DFT results

Compound; System; Theory; Remark; Stable charge state at the VBM of amorphous In3GaZn2O8 [e]; Thermodynamically stable charge state for E_F at the a-In3GaZn2O8 CBM [e]
complex of one oxygen vacancy and 2 hydrogen atoms near the a-Al2O3/a-In3GaZn2O8 interface; 2.6 Å into the amorphous In3GaZn2O8 from interface 1; r²SCAN; "one site in one model; shallow levels aren't counted; the passivant doesn't stay bonded at the defect; the defect moves or rebonds away from this site; includes a wider rearrangement of the stack"; 4; 2
single oxygen vacancy with an added NH unit near the amorphous HfO2/amorphous In3GaZn2O8 heterointerface; 0.5 Å into the amorphous In3GaZn2O8 from interface 1; HISS; "one site in one model; shallow levels aren't counted; the passivant doesn't stay bonded at the defect; includes a wider rearrangement of the stack"; 4; 0.00